- rock-salt TaC (Fm-3m), (001) surface, 6.7 Å film: PBEsol mean nearest-neighbour distance 2.152 Å, geometric slab thickness excluding atomic radii 4.620 Å, minimum interatomic distance 2.073 Å
- (11-20)-oriented Ba2N surface (#166), 5.9 Å film: PBEsol mean nearest-neighbour distance 2.477 Å, geometric slab thickness excluding atomic radii 4.153 Å, minimum interatomic distance 2.407 Å
- Pb3CdO4 (#99), ultrathin sheet, 2 layers: rev-vdW-DF2 mean nearest-neighbour distance 2.305 Å, thickness excluding van der Waals radii 15.54 Å, mean layer spacing 9.059 Å
- (001)-oriented KSbO2 surface (#15), 11.5 Å film: PBEsol mean nearest-neighbour distance 2.146 Å, geometric slab thickness excluding atomic radii 9.682 Å, minimum interatomic distance 1.898 Å
- (010)-oriented SnCu2Ag surface (#11), 9.0 Å film: PBE mean nearest-neighbour distance 2.675 Å, geometric slab thickness excluding atomic radii 7.054 Å, minimum interatomic distance 2.596 Å
- NbTaO5 (#26): r2SCAN (remark: doubtful) mean nearest-neighbour distance 1.944 Å
- (100)-oriented ordered MnSi0.5Ge0.5 surface (#4), 4.6 Å film: PBE mean nearest-neighbour distance 2.409 Å, geometric slab thickness excluding atomic radii 3.330 Å, minimum interatomic distance 2.362 Å
- (101)-oriented AuZr4P surface (#124), 8.3 Å film: PBEsol mean nearest-neighbour distance 2.668 Å, geometric slab thickness excluding atomic radii 6.729 Å, minimum interatomic distance 2.582 Å
- BiSb3Se3Te3 (#8), ultrathin sheet, 2 layers: PBE+D3(BJ) mean nearest-neighbour distance 2.919 Å, thickness excluding van der Waals radii 16.97 Å, mean layer spacing 9.799 Å
- (010)-oriented IrWO4 surface (#65), 10.1 Å film: PBE mean nearest-neighbour distance 1.976 Å, geometric slab thickness excluding atomic radii 9.202 Å, minimum interatomic distance 1.930 Å
- (11-20)-oriented NiPtFeMn surface (#160), 5.3 Å film: PBEsol (remark: not the ground state) mean nearest-neighbour distance 2.434 Å, geometric slab thickness excluding atomic radii 4.284 Å, minimum interatomic distance 2.336 Å
- TiSeTe (R3m), sheet, 3 layers: PBE+D3(BJ) mean nearest-neighbour distance 2.627 Å, thickness excluding van der Waals radii 16.53 Å, mean layer spacing 6.561 Å